Task: estimate the PBE0-D3(BJ)/SMD//B3LYP-D4 with no outer waters and a literature proton hydration energy result for the ionization equilibrium [AsO2(H3SiO4)(OH)]⁻ ⇌ H⁺ + [AsO3(H3SiO4)]²⁻ in water (ligand, in any protonation state: silicate) (remark: the same calculation in ωB97M-V/SMD missed its lab check; the method's mean absolute error on like measurements is 4.1 log units).
Answer: pKa at 25 °C 13.4

Task: estimate the rev-vdW-DF2 result for the reaction SiH3N(CH3)2* → N(CH3)2* + SiH3* on Co/Si-terminated CoSi(100) precovered with 3.2 Me-amd per nm² (1.56 nm² cell, Me-amd: N,N'-dimethylacetamidinate) (remark: this method missed its lab check on clean surfaces' barriers; the layer has a lower arrangement that the search missed; only an estimate, as no saddle converged; the clean surface's cell may differ in width).
Answer: energy of the transition state less that on the clean surface, both relative to the gas 2.37 eV

Task: estimate the DD-PBE0 on HSE06 geometries result for an Al–Ti defect pair (Al_{Si}–Ti_{Hf}) in HfSiO4 (I41/amd, No. 141) (q = 0, S = 1/2, approximate Cs symmetry).
Answer: net spin on all the Al atoms 0.00 electrons, net spin on all the Hf atoms -0.01 electrons, net spin on all the O atoms 1.04 electrons, net spin on all the Si atoms 0.00 electrons and net spin on all the Ti atoms -0.02 electrons

Q: What does RPBE + transition-state theory with r²SCAN vibrations give for the Si vacancy in the terminating Si layer of C11b MoSi2(112) (outermost atoms shifted to the lowest-energy configuration found without enlarging the as-cut cell) (remark: the same calculation in r2SCAN missed its lab check on pure metals' adatoms; may depend on the cell's size; this form of the face wouldn't be stable in equilibrium)?
A: The log10 of the defect's own diffusion coefficient in cm²/s at 300 °C (across [11-1]) is -4.3.